First-principles data

At the r2SCAN + SOC level, Mn5 O13 Sr5 (P4/m) shows a magneto-crystalline anisotropy energy density K<sub>MCA</sub> of -0.68 MJ/m³ and an E<sub>MCA</sub> of -0.24 meV per magnetic atom.
According to DFT (r2SCAN), Ag2 F6 Ru1 (P4<sub>2</sub>/mnm) has a site-resolved magnetic moment (Ru) of 1.16 μB.
At the DFT (r2SCAN) level, Ag1 Ga2 Sr1 (Cmcm) shows an Im ε<sub>inter</sub> at ħω = 0.5 eV of 43, an Im ε<sub>inter</sub> at ħω = 0.75 eV of 43, an Im ε<sub>inter</sub> at ħω = 1 eV of 41, an Im ε<sub>inter</sub> at ħω = 1.25 eV of 29, an Im ε<sub>inter</sub> at ħω = 1.5 eV of 23 and an Im ε<sub>inter</sub> at ħω = 2 eV of 17.
According to r2SCAN+rVV10, Rb4H2ClF (P2/m) has a per-atom electron population of the occupied Rb(4p) states of 6.0, a centroid of the occupied Rb 4p PDOS (E<sub>VBM</sub> = 0) of -10.43 eV, a per-atom electron population of the occupied H(1s) states of 1.6, a centroid of the occupied H 1s PDOS (E<sub>VBM</sub> = 0) of -0.37 eV, a per-atom electron population of the occupied Cl(3p) states of 5.8 and a centroid of the occupied Cl 3p PDOS (E<sub>VBM</sub> = 0) of -2.81 eV.
At the DFT (r2SCAN) level, BaLaRh2In4 (Amm2) shows a per-atom electron population of the occupied Ba(5p) states of 5.9, a mean energy of the filled barium 5p states measured from the Fermi level of -13.53 eV, a per-atom electron population of the occupied La(5d) states of 2.1, a mean energy of the filled lanthanum 5d states measured from the Fermi level of -2.63 eV, a per-atom electron population of the occupied La(4f) states of 0.2 and a mean energy of the filled lanthanum 4f states measured from the Fermi level of -1.74 eV.
At the r2SCAN+U+rVV10 level, Br7 Cl1 V3 (P3m1) shows a spin polarization of the current of 100 %.
At the r2SCAN+rVV10 level, K8As2Po (Immm) shows a per-atom electron population of the occupied Po(6p) states of 5.3 and a centroid of the occupied Po 6p PDOS (E<sub>VBM</sub> = 0) of -2.08 eV.
According to r2SCAN + SOC, Bi2 Cu2 O2 S1 Se1 (P4mm) has a hole-band spin splitting of 77 meV, a spin-orbit-induced spin splitting in the conduction band of 6 meV and a conduction-band spin-splitting constant α of 0.36 eV Å.
At the DFT (r2SCAN) level, Ge1 Hf1 (P6<sub>3</sub>/mmc) shows an Im ε<sub>inter</sub> at ħω = 3 eV of 13 and an Im ε<sub>inter</sub> at ħω = 5 eV of 14.
At the DFT (r2SCAN) level, C1 O1 Sc2 (Pmmn) shows a reflectivity (450 nm) of 29 %, a reflectivity (550 nm) of 32 %, a reflectivity (633 nm) of 33 % and a reflectivity (650 nm) of 34 %.
At the r2SCAN+rVV10 level, Mg2 Sb2 Yb1 (P-3m1) shows a resistivity–mean free path product along the worst axis of 750 ×10⁻¹⁶ Ω m².
At the DFT (r2SCAN) level, Al1 Au2 In1 (R-3m) shows a zz component of the In electric-field-gradient tensor in its principal axis system of -6.81 ×10²¹ V/m², an In quadrupolar asymmetry parameter η<sub>Q</sub> of 0.00, a size of the In NMR quadrupolar coupling C<sub>Q</sub> of 127 MHz, a highest ν<sub>NQR</sub>(In) of 21.2 MHz, a zz component of the Al electric-field-gradient tensor in its principal axis system of -1.81 ×10²¹ V/m² and an Al quadrupolar asymmetry parameter η<sub>Q</sub> of 0.00.